Ba2NiGe2O7 (P21212, no. 18) was studied in r²SCAN, where its net moment equals 0.2 μB per atom.

Within GGA-PBEsol, La3Ir2 (R-3) is found to have a volume of 26 Å³ per atom.

Within GGA-PBE, BaAl2TiO6 (P4/mmm, no. 123) is found to have a density of 5.240 g/cm³, a mean distance to the nearest neighbour of 2.002 Å, a lattice constant a of 3.769 Å, a lattice constant c of 7.478 Å and a mean distance from the Ti site to its 12 nearest neighbours of 2.522 Å.

Within LDA, CsPt2Se3 (R-3m, no. 166) (+1% biaxial strain in the (10-10) plane) is found to have a volume of 27 Å³ per atom.